TiGeSi [Imm2, no. 44]; HISS; calculated band gap 0.00 eV